{"compound": "Sr2ZnPBi", "space_group": "P21/m", "method": "r²SCAN", "calculated smallest direct gap [eV]": 0.683}
{"compound": "monoclinic Cs2BeO2(010) surface", "space_group": "C2/m, #12", "system": "thickness t = 8.8 Å", "method": "SG4", "remark": "doubtful: it includes the strain energy of another functional's geometry", "surface energy [J/m2]": 0.14}
{"compound": "cubic Sc4O", "space_group": "Pm-3m, #221", "system": "neutral O self-interstitial, supercell size: 35 atoms, chemical potential limit: O-rich", "method": "r2SCAN+D3(BJ)-ATM", "remark": "doubtful: it includes the strain energy of another functional's geometry", "formation energy [eV]": -6.70}
{"compound": "monoclinic ordered PtS0.25SeTe0.75", "space_group": "Cm, #8", "system": "neutral missing Pt atom (next to 5 Se and 1 Te), cell size N_atoms = 24", "method": "BEEF-vdW", "density of states within about 0.4 eV of the Fermi level [states/eV per atom]": 0.362}